Calculated properties

Within r²SCAN, rhombohedral Be2 F8 Na2 Sr1 in No. 166 is found to have an average volume per atom of 11.4 Å3/atom.